Simulation summary

| formula | space group | system | method | remark | F 1s core-level binding energy shift relative to substitutional F on the S site in charge state -1 [eV] |
|---|---|---|---|---|---|
| 2H-MoS2 | P63/mmc | F on S's site next to Se on S's site, 2H polytype, at the measured lattice, charge +1, atom: F with 3 Mo at 2.21 Å and 1 S at 2.80 Å, part of the defect | PBEsol ΔSCF on r2SCAN geometries | such values missed their lab check, which had only other elements; less sure, as charge may have moved towards the hole | 2.48 |